DFT results

r2SCAN predicts that thorium manganese nickel germanide (ThMnNiGe2) in No. 119 has a calculated band gap of 0.0 eV. r2SCAN predicts that Na2CdO2 in P42/nmc has a formation energy from the elements of -1.2 eV per atom. r2SCAN gives the Rh-Sn compound RhSn4 in No. 12 a formation energy from the elements of -0.2 eV per atom. r2SCAN+rVV10 gives RbVP2S7 in No. 5 a calculated band gap of 0.8 eV.